Computed values

r²SCAN gives BaIn2 in Imma an rms vibrational amplitude of Ba in the a direction at 298 K of 0.114 Å, an rms displacement of Ba along the b axis at 298 K of 0.112 Å, an rms displacement of Ba along c at 298 K of 0.122 Å, an rms vibrational amplitude of In in the a direction at 298 K of 0.105 Å, an rms displacement of In along the b axis at 298 K of 0.116 Å and an rms displacement of In along c at 298 K of 0.106 Å.
r²SCAN predicts that BaCa2O3 in P-3m1 has an rms displacement of Ba along c at 298 K of 0.094 Å, a Ba RMS displacement ⊥ c at 298 K of 0.084 Å, an rms displacement of Ca along c at 298 K of 0.076 Å, a Ca RMS displacement ⊥ c at 298 K of 0.081 Å, an rms displacement of O along c at 298 K of 0.089 Å and an O RMS displacement ⊥ c at 298 K of 0.089 Å.
r²SCAN predicts that GdBi2O4Cl in P4/mmm has an rms displacement of Cl along c at 298 K of 0.137 Å and a Cl RMS displacement ⊥ c at 298 K of 0.133 Å.
r2SCAN+U predicts that FeSO3 in R-3 has an rms displacement of Fe along c at 298 K of 0.094 Å, a Fe RMS displacement ⊥ c at 298 K of 0.092 Å, an rms displacement of S along c at 298 K of 0.088 Å, a S RMS displacement ⊥ c at 298 K of 0.082 Å, an rms displacement of O along c at 298 K of 0.105 Å and an O RMS displacement ⊥ c at 298 K of 0.102 Å.
r2SCAN+rVV10 predicts that Ga4SnSb2Te in I-42m has an rms displacement of Te along c at 298 K of 0.100 Å and a Te RMS displacement ⊥ c at 298 K of 0.103 Å.
r²SCAN predicts that YNi5 in P6/mmm has an rms displacement of Y along c at 298 K of 0.093 Å, an Y RMS displacement ⊥ c at 298 K of 0.074 Å, an rms displacement of Ni along c at 298 K of 0.064 Å and a Ni RMS displacement ⊥ c at 298 K of 0.078 Å.
r2SCAN+rVV10 predicts that ordered Hf0.5Ti0.5S2 in C2/m has an rms vibrational amplitude of S in the a direction at 298 K of 0.089 Å, an rms displacement of S along the b axis at 298 K of 0.081 Å and an rms displacement of S along c at 298 K of 0.088 Å.
r2SCAN+rVV10 gives CdIn2SiAs4 in I-42m an rms displacement of As along c at 298 K of 0.102 Å and an As RMS displacement ⊥ c at 298 K of 0.098 Å.
r²SCAN gives CuCrHfS4 in Imma an rms vibrational amplitude of Cu in the a direction at 298 K of 0.103 Å, an rms displacement of Cu along the b axis at 298 K of 0.100 Å, an rms displacement of Cu along c at 298 K of 0.104 Å, an rms vibrational amplitude of Cr in the a direction at 298 K of 0.079 Å, an rms displacement of Cr along the b axis at 298 K of 0.076 Å and an rms displacement of Cr along c at 298 K of 0.079 Å.
r²SCAN gives Y5Ir3 in P4/ncc an rms displacement of Y along c at 298 K of 0.091 Å, an Y RMS displacement ⊥ c at 298 K of 0.093 Å, an rms displacement of Ir along c at 298 K of 0.094 Å and an Ir RMS displacement ⊥ c at 298 K of 0.093 Å.
r2SCAN+rVV10 predicts that NH4Gd(C2O4)2·H2O in P2/c has an rms vibrational amplitude of N in the a direction at 298 K of 0.163 Å, an rms displacement of N along the b axis at 298 K of 0.136 Å, an rms displacement of N along c at 298 K of 0.186 Å, an rms vibrational amplitude of H in the a direction at 298 K of 0.221 Å, an rms displacement of H along the b axis at 298 K of 0.184 Å and an rms displacement of H along c at 298 K of 0.236 Å.
r²SCAN gives Zr5Ge3 in P6_3/mcm an rms displacement of Zr along c at 298 K of 0.069 Å, a Zr RMS displacement ⊥ c at 298 K of 0.064 Å, an rms displacement of Ge along c at 298 K of 0.078 Å and a Ge RMS displacement ⊥ c at 298 K of 0.065 Å.
r²SCAN gives BaSr2Ge3O9 in P-1 an rms vibrational amplitude of Ba in the a direction at 298 K of 0.127 Å, an rms displacement of Ba along the b axis at 298 K of 0.112 Å, an rms displacement of Ba along c at 298 K of 0.084 Å, an rms vibrational amplitude of Sr in the a direction at 298 K of 0.092 Å, an rms displacement of Sr along the b axis at 298 K of 0.090 Å and an rms displacement of Sr along c at 298 K of 0.088 Å.
r²SCAN predicts that Sm2O2Te in I4/mmm has an rms displacement of Sm along c at 298 K of 0.077 Å, a Sm RMS displacement ⊥ c at 298 K of 0.072 Å, an rms displacement of O along c at 298 K of 0.091 Å, an O RMS displacement ⊥ c at 298 K of 0.074 Å, an rms displacement of Te along c at 298 K of 0.094 Å and a Te RMS displacement ⊥ c at 298 K of 0.113 Å.
r²SCAN predicts that ScAu4 in I4/m has an rms displacement of Sc along c at 298 K of 0.079 Å, a Sc RMS displacement ⊥ c at 298 K of 0.080 Å, an rms displacement of Au along c at 298 K of 0.087 Å and an Au RMS displacement ⊥ c at 298 K of 0.087 Å.
r²SCAN predicts that silinaite (NaLiSi2O5·2H2O) has an rms vibrational amplitude of Na in the a direction at 298 K of 0.138 Å, an rms displacement of Na along the b axis at 298 K of 0.129 Å, an rms displacement of Na along c at 298 K of 0.126 Å, an rms vibrational amplitude of Li in the a direction at 298 K of 0.103 Å, an rms displacement of Li along the b axis at 298 K of 0.123 Å and an rms displacement of Li along c at 298 K of 0.101 Å.